Calculated properties

r2SCAN predicts that CoErH₆ [R3̄m, no. 166] has an electron density of states mass of 2.3 m_e, an effective density of conduction states at 300 K of 8.8e+19 per cm³, a distance to the next conduction band of 2.82 eV, a hole mass of 0.46 m_e, a hole density of states mass of 0.80 m_e and an effective density of valence states at 300 K of 1.8e+19 per cm³. r2SCAN gives As₂O₁₃Pb₈ [C2/m, no. 12] an electron density of states mass of 0.35 m_e, an effective density of conduction states at 300 K of 5.2e+18 per cm³, a distance to the next conduction band of 0.48 eV, a hole mass of 4.3 m_e, a hole density of states mass of 6.7 m_e and an effective density of valence states at 300 K of 4.4e+20 per cm³. r2SCAN+rVV10 predicts that C₉H₇ClO₂ [P2₁/c, no. 14] has an electron density of states mass of 11 m_e, an effective density of conduction states at 300 K of 9e+20 per cm³, a distance to the next conduction band of 0.00 eV, a hole mass of 8.7 m_e, a hole density of states mass of 8.3 m_e and an effective density of valence states at 300 K of 6e+20 per cm³. r2SCAN+U gives B₂CoCrO₆ [R3̄, no. 148] an electron density of states mass of 5.1 m_e, an effective density of conduction states at 300 K of 2.9e+20 per cm³, a distance to the next conduction band of its spin of 0.05 eV, a hole mass of 4.7 m_e, a hole density of states mass of 6.7 m_e and an effective density of valence states at 300 K of 4.3e+20 per cm³. r2SCAN+U+rVV10 gives Cl₆CsNiRu [P312, no. 149] an electron density of states mass of 11 m_e, an effective density of conduction states at 300 K of 8.8e+20 per cm³, a distance to the next conduction band of its spin of 1.35 eV, a hole mass of 13 m_e, a hole density of states mass of 10 m_e and an effective density of valence states at 300 K of 8.1e+20 per cm³. r2SCAN predicts that MgO₆RuSb [P4₂nm, no. 102] has an electron density of states mass of 2.2 m_e, an effective density of conduction states at 300 K of 8e+19 per cm³, a distance to the next conduction band of its spin of 0.27 eV, a hole mass of 5.1 m_e, a hole density of states mass of 9.1 m_e and an effective density of valence states at 300 K of 6.9e+20 per cm³. r2SCAN+rVV10 gives Cl₉Pb₂Rb₃Sn [P3̄m1, no. 164] an electron density of states mass of 0.77 m_e, an effective density of conduction states at 300 K of 1.7e+19 per cm³, a distance to the next conduction band of 0.00 eV, a hole mass of 0.19 m_e, a hole density of states mass of 0.18 m_e and an effective density of valence states at 300 K of 1.9e+18 per cm³. r2SCAN gives B₂O₆PbTi [R3̄, no. 148] an electron density of states mass of 5.7 m_e, an effective density of conduction states at 300 K of 3.4e+20 per cm³, a distance to the next conduction band of 0.06 eV, a hole mass of 2.7 m_e, a hole density of states mass of 7.3 m_e and an effective density of valence states at 300 K of 4.9e+20 per cm³.